Simulation summary

clean Cu(111), O atom (bonded to C and P; one of 3 alike) of intact adsorbed PO(OMe)3, θ = 1.14 nm⁻²
functional: r²SCAN+rVV10
bond distance R(O–C): 1.45 Å
bond distance R(O–P): 1.57 Å
height z (z = 0 at the top heavy atom of the adsorbate-free surface): 4.2 Å